## In3AsSe3 [Cm], electron carriers
r²SCAN + SOC results
remark: The undoped crystal's own electrons and holes change the coefficient by 10 μV/K or more up to 10¹⁸ per cm³ at 600 K and up to 10¹⁸ at 900 K, and the second set's often at heavier doping and lower temperature too. Those values hang on the gap, and on giving electrons and holes the same relaxation time. r2SCAN usually makes a gap too narrow. HSE06 gives these bands a gap of 0.91 eV
Seebeck coefficient (1e+18 cm⁻³ doping, 300 K): -212 μV/K
Seebeck coefficient (1e+19 cm⁻³ doping, 300 K): -72 μV/K
Seebeck coefficient (1e+20 cm⁻³ doping, 300 K): -22 μV/K

## LaMnN2 [Pmmn], at 300 K
r²SCAN results
cubic anharmonic force as a percentage of the harmonic force at classical thermal displacements: 14
percentage contribution of four-phonon processes to the scattering of heat-carrying phonons: 4
coherences' conductivity κ_C as a percentage of total lattice thermal conductivity: 3

## Cu2CdSiSe2S2 [C2], S 2p3/2 core level
HSE results
BE relative to the VBM: 161.48 eV

## BaSr2P2O8 [R-3m]
r²SCAN results
298 K rms displacement ⟨u_c²⟩^(1/2) of barium atoms: 0.065 Å
u_rms,⊥c(Ba, 298 K): 0.095 Å
298 K rms displacement ⟨u_c²⟩^(1/2) of strontium atoms: 0.087 Å
u_rms,⊥c(Sr, 298 K): 0.092 Å
298 K rms displacement ⟨u_c²⟩^(1/2) of phosphorus atoms: 0.070 Å
u_rms,⊥c(P, 298 K): 0.072 Å

## BiAgCs2Cl6 double perovskite, holes in the valence band
HSE06 + SOC results
Seebeck coefficient (1e+18 cm⁻³ doping, 600 K): 613 μV/K
Seebeck coefficient (1e+19 cm⁻³ doping, 600 K): 415 μV/K
Seebeck coefficient (1e+20 cm⁻³ doping, 600 K): 225 μV/K
Seebeck coefficient (1e+21 cm⁻³ doping, 600 K): 58 μV/K

## Ga4InAgTe8 [C2], holes in the valence band
r²SCAN + SOC results
remark: The undoped crystal's own electrons and holes change the coefficient by 10 μV/K or more up to 10¹⁸ per cm³ at 600 K and up to 10¹⁹ at 900 K, and the second set's often at heavier doping and lower temperature too. Those values, of which some even have their sign reversed, hang on the gap, and on giving electrons and holes the same relaxation time. r2SCAN usually makes a gap too narrow. HSE06 gives these bands a gap of 0.75 eV
(S²σ/τ)_max at room temperature subject to abs(S) ≥ 100 μV/K: 6.5 ×10¹⁰ W/(m K² s)

## MnCoO3 [R-3]
r²SCAN+U results
Co magnetic moment: 2.55 μ_B
Mn magnetic moment: -2.58 μ_B
O magnetic moment: 0.07 μ_B

## GaNaTe2 [I4/mcm], for T = 300 K
r²SCAN+rVV10 results
v_median of heat carriers along the axis of largest κ: 1.5 km/s
median lifetime of heat-carrying phonons along the direction of highest thermal conductivity: 3.8 ps

## Al2K2O3F2 [C2/m], electron carriers
r²SCAN + SOC results
Seebeck coefficient (1e+18 cm⁻³ doping, 300 K): -405 μV/K
Seebeck coefficient (1e+19 cm⁻³ doping, 300 K): -214 μV/K
Seebeck coefficient (1e+20 cm⁻³ doping, 300 K): -68 μV/K

## NH3BH3 [Cmc2_1]
r²SCAN+rVV10 results
constant-volume specific heat capacity at 298 K: 2.21 J g⁻¹ K⁻¹

## SmCsSiS4 [P2_12_12_1]
r²SCAN results
refractive index n_a (E ∥ a): 2.165
refractive index for light polarized along the b axis: 2.123
refractive index for light polarized along the c axis: 1.954

## Rb3KNa2Bi2 [P3m1]
r²SCAN+rVV10 results
one-dimensional rms displacement of Rb atoms at 298 K: 0.179 Å
one-dimensional rms displacement of K atoms at 298 K: 0.189 Å
one-dimensional rms displacement of Na atoms at 298 K: 0.185 Å
one-dimensional rms displacement of Bi atoms at 298 K: 0.141 Å

## LaMg2Pd [Cmcm]
r²SCAN results
remark: without LO-TO splitting
highest phonon wavenumber at q = 0 (without LO–TO splitting): 246 cm^-1

## AlSrB3O7 [Cmme], electron carriers
r²SCAN + SOC results
Seebeck coefficient (1e+18 cm⁻³ doping, 300 K): -464 μV/K
Seebeck coefficient (1e+19 cm⁻³ doping, 300 K): -270 μV/K
Seebeck coefficient (1e+20 cm⁻³ doping, 300 K): -106 μV/K
Seebeck coefficient (1e+21 cm⁻³ doping, 300 K): -35 μV/K

## Cd2TeS [P3m1]
r²SCAN+rVV10 and r²SCAN results
average electronic permittivity ε_el: 6.68

## GaAuHf [P-6m2]
PBEsol + SOC results
ρ(300 K): 48.0 μΩ cm

## O3-CoNaO2 [R-3m]
r²SCAN+U results
average self-force constant of Na: 91 N/m
average self-force constant of Co: 480 N/m
average self-force constant of O: 256 N/m

## NaCl-type HoN, electron carriers
r²SCAN + SOC results
remark: The undoped crystal's own electrons and holes change the coefficient by 10 μV/K or more up to 10¹⁸ per cm³ at 600 K and up to 10¹⁹ at 900 K, and the second set's often at heavier doping and lower temperature too. Those values hang on the gap, and on giving electrons and holes the same relaxation time. r2SCAN usually makes a gap too narrow. In the DFT code and without spin-orbit coupling, HSE06 gives these bands a gap of 0.89 eV
Seebeck coefficient (1e+18 cm⁻³ doping, 900 K): -161 μV/K
Seebeck coefficient (1e+19 cm⁻³ doping, 900 K): -253 μV/K
Seebeck coefficient (1e+20 cm⁻³ doping, 900 K): -182 μV/K
Seebeck coefficient (1e+21 cm⁻³ doping, 900 K): -61 μV/K

## rhombohedral ErOF
r²SCAN results
one-dimensional rms displacement of Er atoms at 0 K: 0.029 Å
one-dimensional rms displacement of O atoms at 0 K: 0.052 Å
one-dimensional rms displacement of F atoms at 0 K: 0.058 Å

## TiGa2O5 [P2_1]
r²SCAN results
remark: signs depend on the cell's orientation
piezoelectric constant d14: 0.6 pC/N
piezoelectric constant d16: 1.2 pC/N
piezoelectric constant d21: -3.5 pC/N
piezoelectric constant d22: -2.0 pC/N
piezoelectric constant d23: 4.4 pC/N
piezoelectric constant d25: -6.4 pC/N

## TiCo2Si [Fm-3m], Co 2p core level, reference: CoTe2, in space group 164
r²SCAN results
binding energy with respect to E_F: 778.72 eV
core-level shift (CLS): 0.66 eV
ΔBE (initial-state contribution): 0.60 eV
final-state screening contribution to the chemical shift: 0.06 eV

## SnAgTm [P6_3mc], holes in the valence band
HSE results
max. power factor/τ (T = 300 K): 0.20 ×10¹⁰ W/(m K² s)
max. power factor/τ (T = 600 K): 0.44 ×10¹⁰ W/(m K² s)
max. power factor/τ (T = 900 K): 0.76 ×10¹⁰ W/(m K² s)

## Ba4OCl6 [P6_3mc]
HSE results
electronic contribution to the dielectric constant: 2.94
refractive index n: 1.71
birefringence: 0.003
optical reflectivity at photon energies below E_g: 0.069
α_el: 30.2 Å³ per formula unit

## Ir2Ba3H12 [P-3m1]
r²SCAN results
energy above the convex hull: 0.0 meV atom⁻¹
cohesive energy: 3.52 eV/atom
mass density: 5.81 g/cm^3
ΔE_f with SOC: -0.674 eV/atom